Calculated properties

r²SCAN gives Ru<sub>2</sub>CaSrO<sub>6</sub> (Pmc2<sub>1</sub>, No. 26) a formation energy per atom of -2.05 eV atom⁻¹. r²SCAN predicts that ordered Ba<sub>0.5</sub>Sr<sub>0.5</sub>F<sub>2</sub> (I4<sub>1</sub>/amd, No. 141) has a mean atomic volume of 17.9 Å^3/atom. r2SCAN+rVV10 predicts that BiXeBr<sub>3</sub> (I4<sub>1</sub>32, No. 214) has a calculated direct band gap of 3.17 eV. r²SCAN gives V<sub>3</sub>Mn<sub>2</sub>O<sub>8</sub> (R-3, No. 148) a magnetic moment of 1.00 Bohr magnetons per atom.